At the HSE06 on r2SCAN+rVV10 geometries level, h-BN-like bulk GaN (layers kept flat) with 16.7 cat.% Sc filling consecutive basal planes one at a time (Ga40Sc8N48 periodic cell, no epitaxial constraint, relaxed lattice) (remark: not checked against measurements) shows a VBM relative to wurtzite, aligned at the anions of 0.60 eV and a conduction band minimum relative to that of the wurtzite phase, anion-aligned of -0.30 eV.
According to HSE06 on r2SCAN+rVV10 geometries, AlN, layered hexagonal, buckling suppressed by constraint, cation-site dopants Zn (25%) and Hf (25%) (stress-free, Al24Zn12Hf12N48 SQS supercell, one configuration) (remark: not checked against measurements) has a VBM relative to wurtzite, aligned at the anions of 0.53 eV and a conduction band minimum relative to that of the wurtzite phase, anion-aligned of -0.30 eV.
According to HSE06 on r2SCAN+rVV10 geometries, zinc blende GaN with Zn on 4.17% of the cation sites and Zr on 4.17% of the cation sites (stress-free, one quasi-random Ga44Zn2Zr2N48 cell) (remark: not checked against measurements) has a VBM relative to wurtzite, aligned at the anions of 0.36 eV and a conduction band minimum relative to that of the wurtzite phase, anion-aligned of -0.20 eV.
According to HSE06 on r2SCAN+rVV10 geometries, layered hexagonal (held flat) GaN with Li on 4.17% of the cation sites and Zr on 8.33% of the cation sites (stress-free, one quasi-random Ga42Zr4Li2N48 cell) (remark: not checked against measurements) has a VBM relative to wurtzite, aligned at the anions of 0.30 eV and a conduction band minimum relative to that of the wurtzite phase, anion-aligned of -0.04 eV.